DFT results

According to LAK on r2SCAN geometries, an O atom (bonded to 3 Ga at 1.83 to 2.07 Å) in a-Ga2O3 (defect-free, melt-quenched sample 3) (remark: such values missed their lab check; a learned potential made the glass) has a C_Q(¹⁷O) of 4.12 MHz.

According to LAK on r2SCAN geometries, an O atom (bonded to 1 In and 2 Ga; 2.94 Å from the defect) at an O vacancy holding two H (charge 0; as two H on metals; the missing O was bonded to 2 In, 1 Ga and 1 Zn; nearest metals In at 1.6 Å, Ga at 1.8 Å, Zn at 2.7 Å, In at 3.3 Å and Ga at 3.8 Å) in amorphous indium gallium zinc oxide with an atomic ratio of In:Ga:Zn = 1:3:2 (remark: such values missed their lab check; a learned potential made the glass; the structure isn't a minimum in HSE06; includes a lasting rearrangement of the glass) has a C_Q(¹⁷O) of 4.10 MHz.

According to HSE06 on r2SCAN geometries, an O atom (bonded to 2 Ga and 2 Zn; 2.96 Å from the defect) at interstitial H (charge -1; as H on metal; nearest metals Zn at 1.7 Å, In at 1.9 Å, Zn at 2.8 Å, Zn at 2.9 Å and Zn at 3.2 Å) in amorphous indium gallium zinc oxide with an atomic ratio of In:Ga:Zn = 1:3:6 (remark: such values missed their lab check; a learned potential made the glass; usually not the lowest form at this charge) has a C_Q(¹⁷O) of 2.88 MHz.

At the HSE06 on r2SCAN geometries level, an O atom (bonded to 1 In, 2 Ga and 1 Zn; 2.63 Å from the defect) at interstitial H (charge -1; as H on metal; nearest metals Zn at 1.7 Å, Ga at 1.8 Å, In at 2.6 Å, Ga at 3.2 Å and Zn at 3.2 Å) in amorphous indium gallium zinc oxide with an atomic ratio of In:Ga:Zn = 3:1:2 (remark: such values missed their lab check; a learned potential made the glass; usually not the lowest form at this charge; the sign means little, as η is near 1) shows a C_Q(¹⁷O) of 3.24 MHz.

At the LAK on r2SCAN geometries level, an O atom (bonded to 2 In and 2 Zn; 2.76 Å from the defect) at an O vacancy holding two H (charge 0; as two H on metals; the missing O was bonded to 2 In and 2 Zn; nearest metals In at 2.1 Å, Zn at 2.2 Å, Zn at 2.3 Å, In at 2.3 Å and Zn at 3.3 Å) in a-In-Zn-O (cation ratio In:Zn = 2:1) (remark: such values missed their lab check; a learned potential made the glass; the sign means little, as η is near 1) shows a C_Q(¹⁷O) of 1.39 MHz.

According to HSE06 on r2SCAN geometries, an O atom (bonded to 2 In and 1 Ga at 1.86 to 2.13 Å) in reduced-density amorphous InGaZnO4 (ρ = 5.53 g cm⁻³) (defect-free, melt-quenched sample 2) (remark: such values missed their lab check; a learned potential made the glass) has a C_Q(¹⁷O) of 5.20 MHz.

At the r2SCAN meta-GGA level, an O atom (bonded to 1 In and 3 Zn; 3.25 Å from the defect) at an O vacancy holding one H (charge +1; as H on metal; the missing O was bonded to 1 In and 3 Zn; nearest metals Zn at 1.9 Å, Zn at 2.0 Å, Zn at 2.2 Å, In at 2.4 Å and Zn at 3.0 Å) in amorphous In-Zn oxide (In:Zn = 1:1) (remark: such values missed their lab check; a learned potential made the glass) shows a C_Q(¹⁷O) of -2.25 MHz and an EFG asymmetry parameter η of 0.84.

At the LAK on r2SCAN geometries level, an O atom (bonded to 2 In and 2 Ga; 3.71 Å from the defect) at an O vacancy (charge 0; the missing O was bonded to 3 In and 1 Zn; nearest metals In at 1.9 Å, In at 2.2 Å, Zn at 2.3 Å, In at 2.3 Å and Zn at 3.2 Å) in amorphous indium gallium zinc oxide with an atomic ratio of In:Ga:Zn = 4:2:3 (remark: such values missed their lab check; a learned potential made the glass; it may ionize in a larger cell) shows a C_Q(¹⁷O) of 3.49 MHz.